Computed values

Calculations on TiO₃ [R3̄c] (using the IrO₃ cell parameters) with r2SCAN meta-GGA (remark: doubtful) yield a density of states N(E) averaged over approximately E_F ± 0.4 eV of 0.462 states/eV per atom and a maximum site-projected spin moment of 0.695 μ_B.
Calculations on Nb₄Ti [Fmmm] with r2SCAN meta-GGA yield a density of states N(E) averaged over approximately E_F ± 0.4 eV of 1.414 states/eV per atom.
With WC, we obtain for Mo₂Ta₈TiHf [P1̄] a density of states N(E) averaged over approximately E_F ± 0.4 eV of 1.224 states/eV per atom.
Calculations on YMnFeGe2 [I-4m2] with PBEsol+SOC yield a density of states N(E) averaged over approximately E_F ± 0.4 eV of 0.731 states/eV per atom and a magnitude of the largest atomic orbital magnetic moment of 0.071 μ_B.
With LDA (VWN), we obtain for MoWFe8 [Cmmm] a density of states N(E) averaged over approximately E_F ± 0.4 eV of 0.873 states/eV per atom, a spin polarization near the Fermi level of 12.61 % and a maximum site-projected spin moment of 2.476 μ_B.
With r2SCAN meta-GGA, we obtain for MgYNi2Ga2 [C2/m] a density of states N(E) averaged over approximately E_F ± 0.4 eV of 0.585 states/eV per atom and a maximum phonon frequency at Γ (simulation cell) of 308.8 cm^-1.
With r2SCAN meta-GGA, we obtain for Pd₈NbZr₃ [C2/m] a density of states N(E) averaged over approximately E_F ± 0.4 eV of 0.481 states/eV per atom.
Calculations on Ag₂Pt₅Pd [P2/m] with r2SCAN meta-GGA yield a density of states N(E) averaged over approximately E_F ± 0.4 eV of 1.089 states/eV per atom, a maximum phonon frequency at Γ (simulation cell) of 214.7 cm^-1 and a ΔE_mix vs. R3̄m Pt₃Ag and R3̄m Pd₃Ag of -16.26 meV/atom.
Calculations on Ta9SnPb2 [C2/m] with HSE06 hybrid DFT yield a density of states N(E) averaged over approximately E_F ± 0.4 eV of 0.501 states/eV per atom.
With DFT-LDA, we obtain for Ni₂CoScB₂ [Cccm] a density of states N(E) averaged over approximately E_F ± 0.4 eV of 0.469 states/eV per atom.
Calculations on W5Mo [Cmmm] with r2SCAN+SOC yield a density of states N(E) averaged over approximately E_F ± 0.4 eV of 0.431 states/eV per atom.
Calculations on MoWSi₄ [P4/nmm] with r2SCAN+SOC yield a density of states N(E) averaged over approximately E_F ± 0.4 eV of 0.088 states/eV per atom.
Calculations on BaO4 [C2/c] with DFT-LDA yield a density of states N(E) averaged over approximately E_F ± 0.4 eV of 0.998 states/eV per atom.
Calculations on NbHfZr₂Se₈ [C2/m] with MS-B86bl yield a density of states N(E) averaged over approximately E_F ± 0.4 eV of 0.335 states/eV per atom.
With WC, we obtain for InMnTi₂ [Cmmm] a density of states N(E) averaged over approximately E_F ± 0.4 eV of 0.609 states/eV per atom.
Calculations on Sn₃InLu₂O₆ [C2/m] (biaxially strained by -1% in the (010) plane) with DFT (PBEsol) yield a density of states N(E) averaged over approximately E_F ± 0.4 eV of 0.132 states/eV per atom, a ΔE vs. the undeformed cell of 2.322 meV/atom and a ⟨σ_∥⟩ (tension positive) of -2.301 GPa.
With r2SCAN+rVV10, we obtain for Ru₃Mn₃Nb₂TaTi₃ [Cmm2] a density of states N(E) averaged over approximately E_F ± 0.4 eV of 0.287 states/eV per atom.
Calculations on Si₂GeC [Cm] with r2SCAN meta-GGA yield a density of states N(E) averaged over approximately E_F ± 0.4 eV of 0.047 states/eV per atom and a maximum phonon frequency at Γ (simulation cell) of 801.3 cm^-1.
Calculations on TiTa₃Si₈ [C222] with SCAN+rVV10 yield a density of states N(E) averaged over approximately E_F ± 0.4 eV of 0.294 states/eV per atom and a ΔE_mix vs. Fddd TiSi₂ and Fddd TaSi₂ of -8.914 meV/atom.
With r2SCAN meta-GGA, we obtain for HgCu₂GeTe₂SSe [Cm] a density of states N(E) averaged over approximately E_F ± 0.4 eV of 0.144 states/eV per atom, a maximum phonon frequency at Γ (simulation cell) of 317.3 cm^-1 and a ΔE_mix vs. Cm Cu₂HgGeS₃Se and Cm Cu₂HgGeTe₃Se of 24.84 meV/atom.
With DFT (PBEsol), we obtain for Cd₅SnS₂Te₄ [Cm] a density of states N(E) averaged over approximately E_F ± 0.4 eV of 0.213 states/eV per atom.
With DFT-LDA, we obtain for Ir₄Ru₂CrTi [P4/mmm] a density of states N(E) averaged over approximately E_F ± 0.4 eV of 0.861 states/eV per atom.
With AM05, we obtain for PdCoSi [P4/nmm] a density of states N(E) averaged over approximately E_F ± 0.4 eV of 0.855 states/eV per atom.
With DFT (PBEsol), we obtain for PtSr₄ [P2/m] a density of states N(E) averaged over approximately E_F ± 0.4 eV of 0.770 states/eV per atom.
With r2SCAN+rVV10, we obtain for HgGeTe [P3m1] a density of states N(E) averaged over approximately E_F ± 0.4 eV of 0.175 states/eV per atom.
Calculations on SnPbGe10 [Cm] with WC yield a density of states N(E) averaged over approximately E_F ± 0.4 eV of 0.112 states/eV per atom.
With r2SCAN+D4+SOC, we obtain for La₆P₂Se₃S [C2] a density of states N(E) averaged over approximately E_F ± 0.4 eV of 0.461 states/eV per atom.
Calculations on GaInB₂As₃Sb [Cm] with SCAN yield a density of states N(E) averaged over approximately E_F ± 0.4 eV of 0.063 states/eV per atom.
With WC, we obtain for Ba₈Sb₃As [Amm2] a density of states N(E) averaged over approximately E_F ± 0.4 eV of 0.562 states/eV per atom.
Calculations on SrMg6Ga2 [P4/mmm] with PBEsol+D3(BJ) yield a density of states N(E) averaged over approximately E_F ± 0.4 eV of 0.378 states/eV per atom.
Calculations on RhLa [P2₁/m] with HSE12+SOC yield a density of states N(E) averaged over approximately E_F ± 0.4 eV of 0.316 states/eV per atom.
Calculations on Au₈Zr₃Hf [Immm] with HSE06 hybrid DFT yield a density of states N(E) averaged over approximately E_F ± 0.4 eV of 0.358 states/eV per atom.